HfO₂-SrO-SiO₂-ZrO₂ glass (molar ratio 59:24:10:7) | r2SCAN with HSE06's shift (remark: a learned potential made the glass) | calculated Tauc gap: 5.495 eV | refractive index at 633 nm: 1.933
Ga₂O₃-In₂O₃-ZnO glass (36.1 mol% ZnO and 25.4 mol% In₂O₃, balance Ga₂O₃) | r2SCAN with HSE06's shift (remark: a learned potential made the glass) | refractive index at 633 nm: 1.996
Sb₅₂S₂₅Ge₁₄Te₉ glass | r2SCAN with HSE06's shift (remark: a learned potential made the glass) | refractive index at 1550 nm: 4.782
amorphous InGaZnO4, Re on In's site, mean over sites | r2SCAN (remark: the same calculation in HSE06 failed its lab check; a learned potential made the glass; only 1 of 6 sites gave a value) | transition level above valence band (0/-1): 2.02 eV | transition level above valence band (+1/-1): 2.20 eV